Simulation summary

1. gas-phase dissociative ionization e⁻ + GeH2(SMe2) → GeH(SMe2) + H⁺ + 2 e⁻: CCSD(T)//ωB97X-D3(BJ) (remark: not checked against measurements) thermodynamic energy threshold E_thr at 0 K 16.59 eV
2. Mo(s) formation from MoF6(g) and 3 CH3OH(g) with 3 HCHO(g) and 6 HF(g) as by-products: RPBE//rev-vdW-DF2 (remark: this method missed its lab check, putting depositions too far uphill) reaction energy without zero-point or thermal corrections 4.38 eV, ΔG_rxn (200 °C, each gas at 1 bar) 0.61 eV, ΔG_rxn (300 °C, each gas at 1 bar) -0.09 eV, ΔG_rxn (400 °C, each gas at 1 bar) -0.78 eV
3. NiAl3 in Pnma, vacancy on the Ni sublattice: r²SCAN + defect scattering theory (remark: not checked against measurements) Tr(Δρ_0)/(3c) (c → 0) 13.6 μΩ cm per at.%, dρ_0,a/dc (c → 0) 15.6 μΩ cm per at.%, Δρ_0,b/c in the dilute limit 10.4 μΩ cm per at.%, out-of-plane (c-axis) residual resistivity per at.%, dilute limit 14.8 μΩ cm per at.%
4. Er-doped wurtzite AlN with Er on 8.33% of cation sites, σ = 0, monodomain, single SQS configuration, Al44Er4N48: DFT (LDA) (remark: the same calculation in r2SCAN+rVV10 missed its lab check) 33 component of the piezoelectric strain tensor d 8.5 pm/V, 31 component of the piezoelectric strain tensor d -3.5 pm/V, 15 component of the piezoelectric strain tensor d -3.5 pm/V, effective piezoelectric coefficient d33,f of a clamped film along c 5.83 pm/V
5. C-doped Σ9 (114)[1-10] symmetric tilt grain boundary in fcc Cu, interstitial solute, N/A = 0.92 nm⁻²: PBEsol + Landauer transport (remark: the same calculation in r2SCAN missed its lab check on pure metals' clean boundaries; a lower structure may exist; may not be converged) solute contribution to the specific grain boundary resistance 0.11 fΩ m², RA product 0.228 fΩ m², mean probability of electron backscattering at the interface 20.6 %, areal Landauer conductance 0.9020 ×10¹⁵ S/m²
6. bond scission of adsorbed CH2NC that gives CHNC* and H* on nickel (111): harmonic transition-state theory on optB88-vdW//rev-vdW-DF2 (remark: the same calculation in rev-vdW-DF2 missed its lab check on barriers) log10(k_1/s⁻¹), forward step, T = 200 °C 4.4, log10(k_1/s⁻¹), forward step, T = 300 °C 5.7, log10(k_1/s⁻¹), forward step, T = 400 °C 6.6, log10 k_b (s⁻¹ per site, unit coverages) at 300 °C 8.1
7. In_2 on graphene, best structure from the search, no reaction with the substrate: DFT (PBEsol) (remark: the same calculation in r2SCAN+rVV10 missed its lab check) binding energy per atom relative to isolated adatoms (positive = bound) 0.10 eV, adatom detachment energy (one atom, final state an isolated adatom) 0.20 eV, E_b = (E_slab + n E_atom − E_cluster/slab)/n 1.06 eV
8. nonpolar o-phase (Pbcn) ZrO2 (001) film with 4 layers of metal ions and vacuum on both sides, orientation given in the axes of a 5.0 × 5.6 × 5.2 Å cell, both faces clean: HSE06 on r²SCAN+rVV10 geometries (remark: not checked against measurements; the Pbcn crystal isn't quite a minimum; the film left that phase as it relaxed, and what it became depends on the search; the k-mesh can miss a band edge) ionisation energy (mean of both faces) 7.92 eV, E_ea averaged over the two sides 2.34 eV, calculated bandgap energy (counting any surface states) 5.57 eV